crystal & symmetry & system & method & remark & result \\
\hline
θ-Al2O3 & C2/m & vacancy of Al, on the Al site with 4 O neighbours at a mean 1.77 Å, net spin 3 μB at charge +2 and 2 μB at charge +1 & DD-r2SCAN & the same atoms are lower as another defect; the spin is unsure; such barriers missed their lab check, and real ones can be far lower & classical capture barrier from the configuration-coordinate curves (hole capture at charge +1) 0.02 eV; Marcus capture barrier (hole capture at charge +1) 0.04 eV \\
ZrC & Fm-3m & $\mathrm{Ti_{i}}$ defect & optB86b-vdW on r2SCAN geometries & not checked against measurements & solution energy (against bulk Ti) 6.15 eV \\
zinc-blende CdTe & - & $\mathrm{Cr_{Cd}}$ defect, spin-polarized, total moment 3 μB at charge state +1 and 4 μB at charge state 0 & r²SCAN & such energies were too low in their lab check & vertical emission energy if radiative (electron capture at charge +1) 0.79 eV; vertical photoionization energy (electron release from charge 0) 1.12 eV; vertical emission energy if radiative (hole capture at charge 0) 0.05 eV; vertical photoionization energy (hole release from charge +1) 0.38 eV \\
reaction Al(CH3CH(CH2)CH3)3* → Al(CH3CH(CH2)CH3)2* + CH3CH(CH2)CH3* on Al/Cu-terminated η2-CuAl(001) (axes b < c < a) & - & - & harmonic transition-state theory on optB88-vdW//rev-vdW-DF2 & the same calculation in rev-vdW-DF2 missed its lab check on barriers & log10 of the backward rate constant in s⁻¹ (300 °C, per site at unit coverages) 6.1; log10 of the reaction probability per collision from the gas (300 °C) 0.0 \\
4H-SiC & P6$_{3}$mc & $\mathrm{Al_{Si}}$-$\mathrm{B_{Si}}$, 4H polytype, charge -1, spin 1/2, on the hexagonal site of Si and the quasi-cubic site of Si, about Cs symmetry, nucleus: C with 3 Si at 1.86 Å, with the most spin & HSE06 & - & principal ¹³C hyperfine value (smallest in size) 33.1 MHz; principal ¹³C hyperfine value (middle in size) 33.1 MHz; principal ¹³C hyperfine value (largest in size) 199 MHz; core-polarization part of the isotropic ¹³C hyperfine coupling -63.5 MHz \\
wz-ZnO with Sc and compensating vacancies on 8.33% and 4.17% of the cation lattice sites, respectively & - & fully relaxed, single Zn$_{42}$Sc$_{4}$O$_{48}$ SQS & HSE06 & - & lattice constant a 3.283 Å; lattice constant c 5.184 Å \\
amorphous indium gallium zinc oxide with an atomic ratio of In:Ga:Zn = 1:3:6 & - & Zn atom (bonded to 5 O; 3.48 Å from the defect) at interstitial H (charge +1; as a hydroxyl; nearest metals Ga at 2.5 Å, Zn at 2.6 Å, In at 3.0 Å, Zn at 3.0 Å and Zn at 3.1 Å) & r²SCAN & not checked against measurements; a learned potential made the glass; without the cell's charged background, about 0.2 eV higher per unit of positive charge; with the core hole its sign may differ & initial-state Zn 1s binding-energy shift (relative to its element's mean in the defect-free film) -0.36 eV; initial-state Zn 1s binding-energy shift (relative to the same atom without the defect) 0.04 eV \\
c-BAs & - & $\mathrm{H_{i}}$ defect, total magnetic moment 1 μB for q = 0 and 0 μB for q = -1, metastable configuration at q = -1 & HSE06 & - & mass-weighted displacement ΔQ between the charge states (0/-1) 1.86 amu^½ Å; largest displacement of an atom between the charge states (0/-1) 0.21 Å \\
Ru_6 cluster on α-cristobalite SiO$_{2}$(101) (4.9 NH$_{2}$/nm²) & - & most favorable adsorption geometry found, cluster unreacted with the surface & GGA-PBEsol & the same calculation in r2SCAN+rVV10 missed its lab check; an atom lies within the surface; may include a change of the surface itself; rests on an intact structure that is metastable against reacting with the surface; a cluster reacted with the surface in this method; the flat form may be barely stable, or a saddle; the surface is metastable, as it has a lower form; the flat form isn't level & energy to split into adsorbed clusters of 4 and 2 atoms 4.87 eV; energy to split into adsorbed clusters of 3 and 3 atoms 5.07 eV \\
Zn$_{0.67}$Mg$_{0.33}$O with 4.17% cation-site Ga doping compensated by 2.08% cation-site vacancies in the layered-hexagonal (h-BN-type) phase, layers held planar & - & fully relaxed, single Zn$_{29}$Mg$_{16}$Ga$_{2}$O$_{48}$ SQS & HSE06 on r2SCAN+rVV10 geometries & not checked against measurements & highest filled level relative to the wurtzite phase's (aligned at the anions) -0.23 eV; lowest empty level relative to the wurtzite phase's (aligned at the anions) 0.10 eV \\
amorphous indium gallium zinc oxide with an atomic ratio of In:Ga:Zn = 2:3:1 & - & O atom (bonded to 2 In and 1 Ga at 1.86 to 2.14 Å) (the highest in coupling of 3 such), no defects, quench #3 & r²SCAN & such values missed their lab check; a learned potential made the glass & quadrupole coupling C_Q of ¹⁷O 5.03 MHz; field-gradient asymmetry η 0.12 \\
a single Sn adatom at a B step (with a triangular microfacet) of Hf(0001) & - & - & transition-state theory on r2SCAN+rVV10 with PBEsol's prefactor & this method missed its lab check on barriers; the program warned about an electronic state; the slab's magnetism may be an artefact; the prefactor is assumed, and may be tenfold off; only a scale, as the barrier is under 3 kT & rate per path of descending the step by exchange (250 °C) 9.4e+10 s⁻¹; rate per path of descending the step by exchange (400 °C) 1.8e+11 s⁻¹ \\